DFT results

According to B2GP-PLYP-D3(BJ)//ωB97X-D3(BJ), the gas-phase dissociative electron attachment e⁻ + In(CH2tBu)Cl2 → InCl2⁻ + CH2tBu (remark: not checked against measurements) has a thermochemical threshold energy at 0 K of -0.69 eV.

According to r2SCAN+rVV10//rev-vdW-DF2, CHNH₂(ads) → CNH₂(ads) + H(ads) on the Mo(321) surface (remark: the same calculation in rev-vdW-DF2 missed its lab check) has an activation barrier from the adsorbed reactant of 0.35 eV.

At the r2SCAN-D4//ωB97X-D3(BJ) level, dissociative electron capture by ZrCl₃(NH₂) in the gas phase giving ZrCl₃ + NH₂⁻ (remark: not checked against measurements) shows a thermochemical threshold energy at 0 K of 3.59 eV.

At the optB88-vdW//r2SCAN+rVV10 level, the reaction O-H* + MoOF4 → O-MoF4(OH)* on amorphous HfO₂ film surface with an areal OH density of 6.7/nm² (simulation cell cross-section 1.19 nm²) (remark: not checked against measurements; one patch of a glass that a learned potential made; other bonds change too) shows a reaction energy (from the separated reactants to the adsorbed products) of -1.07 eV.

According to ωB97X-D3(BJ), gaseous SiCl(OH)⁻ (doublet, anion of: chloro(hydroxo)silicon) has a Si-Cl distance of 2.280 Å, a Si-O distance of 1.725 Å and a Cl-Si-O angle of 95 degrees.

At the r2SCAN (VASP) level, Zr on Ag's site at the intrinsic stacking fault on (111) in Ag in Fm-3m (remark: not checked against measurements) shows a segregation energy (on the site nearest the fault plane, negative if bound) of 0.032 eV and a segregation energy (on the lowest site near the fault, negative if bound) of 0.006 eV.

At the ωB97M-V//ωB97X-D3(BJ) level, gaseous HfCp(OH)3 (name: (cyclopentadienyl)trihydroxohafnium) (remark: not checked against measurements) shows a vertical ionization energy of 9.06 eV and an adiabatic ionization energy of 8.26 eV.

At the ωB97M-V//PBE0-D3(BJ) level, the gas-phase reaction La(NEt2)3 → LaH(NEt2)2 + EtN=CHMe (remark: not checked against measurements) shows a reaction enthalpy at 298 K of 174.9 kJ/mol, a Gibbs energy of reaction at 298 K and 1 bar of 115 kJ/mol, a Gibbs energy of reaction at 500 K and 1 bar of 71 kJ/mol and a Gibbs energy of reaction at 700 K and 1 bar of 27 kJ/mol.

At the harmonic transition-state theory on r2SCAN+rVV10//rev-vdW-DF2 level, loss of one F atom from adsorbed SiHF to the surface, forming SiH* and F*, on Si-terminated WSi₂(112) in the tetragonal phase (remark: the same calculation in rev-vdW-DF2 missed its lab check on barriers; the surface itself rearranges) shows a log10 of the forward rate constant in s⁻¹ (200 °C) of 6.1, a log10 of the forward rate constant in s⁻¹ (300 °C) of 7.2, a log10 of the forward rate constant in s⁻¹ (400 °C) of 8.0 and a log10 of the backward rate constant in s⁻¹ (300 °C, per site at unit coverages) of 3.7.

At the HSE06 hybrid DFT level, P21/c Hf₀.₅Zr₀.₅O₂ co-doped with 6.25% Al and 6.25% Sc on the cation sublattice, charge-compensated by vacancies on 3.12% of O sites (no applied stress, one SQS realization with cell contents Hf₁₄Zr₁₄Al₂Sc₂O₆₂) (remark: not checked against measurements) shows a mean optical permittivity of 4.27.

According to rev-vdW-DF2, an ordered monolayer of the alcohol C8H18O (R-OH → RO* + ½ H2, R = octyl) on bare W(110) surface (packing density 3.54 molecules/nm², 1 per supercell) has a number of gauche bonds in the tails of 0 per cell, a mean number of bonds to the surface of 3 per molecule and a mean bond length from the molecule's O to the surface's W of 2.20 Å.

According to rev-vdW-DF2, the reaction CH3C(CH)OH* → CH3C(CH)O* + H* on Al-terminated RuAl(100) (remark: this method missed its lab check) has an activation barrier from the adsorbed reactant of 0.38 eV.